Calculated properties

formula	symmetry	system	functional	remark	result	experiment
chalcopyrite CuGaS2	-	+2.4% biaxial strain parallel to (100)	DFT-HSE06	-	computed band-gap energy 2.06 eV	unstrained CuGaS2 (chalcopyrite, I-42d): band gap 2.38 eV (298 K)
TiSn3S8	R-3m	-	DFT-PBEsol	-	direction-averaged hole mass m_h (harmonic mean) 0.797 m_0	-
Mn2Ni3Au3	P-4m2	-	DFT-PBEsol	-	largest atomic spin magnetic moment 3.785 Bohr magnetons	-
Y2C3	I-43d	-	SevenNet-0 (machine-learned potential)	-	cell volume per atom 14.1 Å3/atom	-
InGaAl2P4	Cm	-	DFT-r2SCAN	-	D_calc 3.479 g/cm3; average nearest-neighbor distance 2.380 Å; a 13.07 Å; lattice parameter b 3.939 Å; lattice parameter c 6.823 Å; cell angle beta (conventional cell) 99.98 deg	-
RbGeBrI2	Cm	-	MACE-MPA-0 (machine-learned potential)	-	cell volume per atom 44.2 Å3/atom	-
Ga2AlN3	P3m1	-	DFT-PBEsol	-	direction-averaged hole mass m_h (harmonic mean) 0.468 m_0	-
Hf2SSe3	P3m1	-	PBE+D3(BJ)	doubtful: the gap is so narrow that the bands may be inverted	CBM effective mass 0.44 m_0	-